DFT results

At the DFT-PBEsol level, RhAsTe in Pca21 shows a formation energy per atom of -0.5 eV/atom.
At the DFT (r2SCAN) level, Sr2OTe in P4/nmm shows a formation energy per atom of -2.5 eV/atom.
At the DFT-PBEsol level, InAl2NAs2 in Immm shows a formation energy per atom of -0.2 eV/atom.
At the DFT (r2SCAN) level, In3GaBNP4 in Cm shows a formation energy per atom of -0.2 eV/atom.
At the DFT (r2SCAN) level, Pt2Ni2Cu3Ru in Fmmm shows a formation energy per atom of 0.0 eV/atom.
At the DFT (LDA) level, Pt5Ga in Cmmm (remark: doubtful: it includes the strain energy of another functional's geometry) shows a formation energy per atom of -0.3 eV/atom.
At the AM05 level, Ag3Rh in P63/mmc (remark: doubtful: it includes the strain energy of another functional's geometry) shows a formation energy per atom of 0.2 eV/atom.
According to DFT-PBEsol, Mg4NbSO4 in I4/m has a formation energy per atom of -2.0 eV/atom.